First-principles data

At the r2SCAN level, an extra Co atom in amorphous LaAlO3 (charge +3, Fermi level at mid-gap, mean over cells' lowest sites) (remark: not checked against measurements; a learned potential made the glass) shows a solution energy (against bulk Co) of 1.94 eV and a solution energy (against a free Co atom) of -2.69 eV.
At the PBE0-D3(BJ)//ωB97X-D3(BJ) level, the gas-phase dissociation Se(NH2)(NEt2) → Se(NH2) + NEt2 (remark: not checked against measurements) shows a bond dissociation energy at 0 K of 1.83 eV.
According to rev-vdW-DF2//r2SCAN+rVV10, the reaction Cu* + SMe2(g) → Cu(SMe2)* at a top Cu atom (originally bonded to 3 Cl) on CuCl (110) (1.60 nm² cell) (remark: not checked against measurements; the whole slab distorted, so it may not be the real surface) has a reaction energy of the ligand's uptake of -0.99 eV.
At the binary-encounter-Bethe (BEB) theory on G0W0 levels//ωB97X-D3(BJ) level, gaseous GeH(NH2) (name: amidohydridogermanium) (remark: not checked against measurements) shows a total electron-impact ionization cross section at 70 eV of 7.20 Å², a total electron-impact ionization cross section at 100 eV of 6.74 Å², a total electron-impact ionization cross section at 200 eV of 5.07 Å², a total electron-impact ionization cross section at 500 eV of 2.86 Å² and a total electron-impact ionization cross section at 1000 eV of 1.71 Å².
At the r2SCAN on HSE06 geometries level, a Na_Al center in wurtzite AlN (P63mc, #186) (charge -1, spin 1/2, about Cs symmetry, nucleus: Al with 4 N at 1.87 to 1.91 Å, 1.91 Å from the atom with the most spin) shows a quadrupole coupling eQVzz/h of ²⁷Al of 5.66 MHz and a net spin on the atom (in its Voronoi cell) of -0.002 electrons.
According to TASK on r2SCAN geometries, InAlP2 (P-4m2) with 6.25% O substitution for P (1.4×10²¹ cm⁻³) (ordered alloy, periodic array of neutral dopants, at the undoped r2SCAN lattice, no spin-orbit coupling) (remark: not checked against measurements) has a shift of the valence band edge on doping (aligned at the host's cores) of -0.109 eV, a spectral weight kept by the valence band edge of 80 %, a share of the valence band edge on O of 1.2 %, a spin splitting of the valence band edge (minority minus majority) of 0.025 eV, a shift of the conduction band edge on doping (aligned at the host's cores) of 0.161 eV and a spectral weight kept by the conduction band edge of 72 %.
At the r2SCAN level, Cl on Si's site near Si on Ti's site in TiSi2 (titanium silicide) (Fddd, #70) (with a the shortest axis and c the longest) shows a distance from the Cl defect atom to the nearest Si site of the perfect lattice of 0.09 Å.
At the r2SCAN ΔSCF on r2SCAN+rVV10 geometries level, an N atom (bonded to 2 N, and to Zr of the surface) of intact adsorbed benzotriazole on bare (-111) surface of monoclinic ZrO2 (coverage 0.75 per nm²) (remark: not checked against measurements; less sure, as electrons probably drifted into a level that the hole pulls down) shows a core-level N 1s binding-energy shift (relative to N bonded to 2 N in gaseous benzotriazole) of 0.70 eV and a final-state (screening) part of the N 1s shift (relative to N bonded to 2 N in gaseous benzotriazole) of -1.48 eV.